Simulation summary

r²SCAN predicts that SnCdCu₂Se₃Te (space group #8) has a formation energy of -0.40 eV/atom.
GGA-PBEsol predicts that Ba2LuAsO6 (space group Fm-3m) (remark: without LO-TO splitting) has a highest zone-center phonon frequency of 724 cm-1.
r²SCAN gives LuNbN₂ (lutetium niobium nitride) (space group #194) a lattice constant a of 3.145 Å, a lattice constant c of 10.88 Å, a density of 10.55 g/cm³ and a mean distance to the nearest neighbour of 2.258 Å.
GGA-PBEsol predicts that EuFeCoP2 (space group I-4m2) has a lowest optical phonon at the zone centre (negative if imaginary) of 121.7 cm⁻¹.
GGA-PBEsol predicts that Mg₅SSeTe₃ (space group #160) has a volume of 29.5 Å³/atom.
optB88-vdW predicts that HgLi₂GeS₂Se₂ (space group #5) has a formation energy of -0.78 eV/atom.
GGA-PBEsol gives HfS2 (space group I4/m) (remark: doubtful) a lattice thermal conductivity across the c axis at 300 K of 2.163 W/(m K).
GGA-PBEsol gives NaSnH (sodium tin hydride) (space group #11) a lowest optical phonon at the zone centre (negative if imaginary) of 82.57 cm⁻¹.
r²SCAN predicts that the Ca-Mg-Sc-In compound CaMgSc₄In₆ (space group #12) has a density of 5.549 g/cm³, a mean distance to the nearest neighbour of 3.101 Å, a lattice constant a of 8.668 Å, a lattice constant b of 9.161 Å, a lattice constant c of 7.358 Å and a β of the conventional cell of 107.1 °.
GGA-PBEsol predicts that pentacopper silicide (space group #155) has a volume of 11.4 Å³/atom.
GGA-PBEsol gives the Ti-Pt-Al compound TiPtAl₂ (space group #123) a density of states within about 0.2 eV of the Fermi level of 0.514 states/eV per atom, a mean Fermi velocity of 4.681 10⁵ m/s, a shear modulus (Hill average) of 77.13 GPa, a Young's modulus (Hill average) of 199.4 GPa, an elastic constant C11 of 250.2 GPa and an elastic constant C12 of 118.1 GPa.
r²SCAN gives HfPtSi (space group P63mc) a density of states within about 0.2 eV of the Fermi level of 0.207 states/eV per atom, a Drude plasma energy (in the basal plane) of 2.382 eV, a resistivity times mean free path, ρλ (mean over directions) of 48.15 10⁻¹⁶ Ω m² and a resistivity times mean free path, ρλ (in the basal plane) of 46.54 10⁻¹⁶ Ω m².